DFT results

Compound	Space group	System	Theory	Remark	Result	measured
Gd2MgSiO6	P21/c	-	r2SCAN meta-GGA	-	atomic volume 10.5 Å³/atom	-
Cs4 Ga2 Ge1 Hg1 Te8	Cc	-	r2SCAN meta-GGA	-	shear modulus μ 7 GPa; modulus of elasticity 18 GPa	-
As1 Cd1 Ge1 P1 Sn1	P1	-	HSE06 hybrid DFT	-	formation energy -0.04 eV per atom	-
Zn4Si10O23F2	P21212	-	r2SCAN meta-GGA	-	bulk elastic modulus 42 GPa	-
As3 Se2	R-3m	-	phonons alone in r²SCAN, at 300 K	relaxed again to a c axis 7% longer than its try's	electron mean free path λ at room temperature (r2SCAN, with any SOC correction) 4.3 nm; phonon contribution to the electrical resistivity at room temperature 68.18 μΩ-cm	-
Hg1 In2 Te4	P-42m	-	r²SCAN+rVV10	-	calculated Kane energy at the minimum direct band gap 8.67 eV; calculated energy of the absorption threshold above the fundamental gap 0.06 eV	-
Ca1 Pt4 Sn12	Im-3	(110) facet	r2SCAN meta-GGA	-	surface formation energy 0.83 J m⁻²	-
Ge1 Se1	C2/m	-	r2SCAN meta-GGA	-	calculated density 4.26 g/cm³; energy relative to competing phases 55 meV/atom; crystal binding energy relative to isolated atoms 3.39 eV per atom; D(EF) 0.03 per eV per atom	Ge1 Se1 (Pnma): cohesive energy 642 kJ/mol (heats of formation); Ge1 Se1 (orthorhombic, Pnma): density 5.52 g/cm³
FeCo6Ni3	P4/mmm	-	r2SCAN meta-GGA	-	calculated density 9.00 g/cm³; energy relative to competing phases 65 meV/atom; crystal binding energy relative to isolated atoms 4.70 eV per atom; D(EF) 0.78 per eV per atom	-
Cs2 Ge1 O3	C2/m	temperature: 300	Boltzmann equation in PBEsol	-	phonon ⟨Γ/ω⟩ at room temperature (PBEsol, BTE) 10.41 %	-
Pa1 Ti1 U1	C2/m	-	r2SCAN meta-GGA	-	largest site-resolved magnetic moment 0.84 μB; saturation magnetic polarisation Js 0.00 T; modulus of the electron spin polarization P(EF) 0.00 %; energetic preference for ferromagnetism over the lowest-lying alternative ordering -29 meV per magnetic atom	-
KInGe3Si2	Cmc21	-	r2SCAN meta-GGA	-	shear modulus μ 41 GPa; modulus of elasticity 100 GPa	-
H1 Mo3 V2	I-4m2	-	DFT (PBEsol)	-	formation energy -0.13 eV per atom	-
Cu3 Na2 Se3	Cmcm	(031) facet	r²SCAN+rVV10	perhaps lowered by a distortion	surface formation energy 0.36 J m⁻²	-
Cu1 Te1	Fm-3m	-	r²SCAN+rVV10	-	formation energy 0.01 eV per atom	Cu1 Te1 (Pmmn): formation enthalpy -6 kcal/mol (298 K)
Li4PbBi3	I4/mmm	-	DFT (PBEsol)	-	shear modulus μ 14 GPa; modulus of elasticity 38 GPa	-
I1 Mo3 Te3	R-3	-	r2SCAN meta-GGA	-	magnetic moment per atom 0.00 μ_B/atom	-
Ag3 Al1 Ba1 Si1	P-6m2	-	isotropic Eliashberg theory in PBEsol	-	Tc (isotropic Migdal–Eliashberg) 3.8 K	-
As1 Ga2 Ge1 Sb1	Imm2	wavelength: 850, thickness: 800, diameter: 10, bias: 2.8, gap: HSE06, bands: hse06	HSE06, with r²SCAN's spin-orbit correction	-	calculated photodiode band gap 0.58 eV	-
As1 Cd2 In1 S2	Imm2	(100) facet	r2SCAN meta-GGA	-	surface formation energy 0.51 J m⁻²	-
Al3 Ho1	R-3m	-	r²SCAN, from the optical spectrum	-	plasma frequency of the conduction electrons 4.01 eV	-
Gd5 O12 Sc3	P-1	-	r2SCAN meta-GGA	-	bulk elastic modulus 166 GPa	-
α-LiBO2	-	-	r2SCAN meta-GGA	-	magnetic moment per atom 0.00 μ_B/atom	-
Ba4 O19 Re6	I23	-	a learned potential, Reuss's bound at 300 K, on a structure that the potential relaxed and DFT didn't	-	Reuss-averaged bulk modulus BR at room temperature (ML potential) 127.6 GPa	-